DFT results

- B3 ZnO, (110) slab, 6.5 Å thick film: PBE0@PBE electron affinity 4.2 eV; vs lab value: ZnO (wurtzite, P63mc): electron affinity = 4.57 eV (298 K)
- AlGaS3 (space group C2/m), (001) slab, 6.8 Å thick film: AM05 electron affinity 4.3 eV
- ZnSnPAs (space group Cc), (010) surface, 12.3 Å film: DFT (PBE) electron affinity 4.4 eV
- rhombohedral Sb2Se3 (space group R-3m), atomically thin sheet, 3-layer-thick film: PBE+D3(BJ) electron affinity 4.9 eV; vs lab value: Sb2Se3 (Pnma): electron affinity = 4.15 eV
- Hf2ZrSe4S2, sheet: DFT (PBEsol) electron affinity 5.1 eV
- CaMgSi (space group Pnma), (010) surface, 6.6 Å film: DFT (PBE) electron affinity 3.2 eV
- B1 AlN, (001) slab, 4.0 Å thick film: rSCAN electron affinity 1.7 eV; vs lab value: AlN (P63mc): electron affinity = 1.9 eV
- ZnCdSeTe (space group P3m1), (11-20) slab, 4.3 Å thick film: DFT (PBEsol) electron affinity 3.3 eV
- B3 AlP, (110) slab, 7.7 Å thick film: DFT (PBE) electron affinity 4.4 eV
- CaPbS2 (space group R-3m), (11-20) surface, 6.1 Å film: HSE06@PBE electron affinity 3.3 eV
- In5N2P3 (space group Imm2), (100) surface, 3.9 Å film: DFT (PBE) electron affinity 3.9 eV
- MgCdTe2 (space group R3m), (11-20) surface, 4.6 Å film: hybrid DFT (HSE06) electron affinity 3.0 eV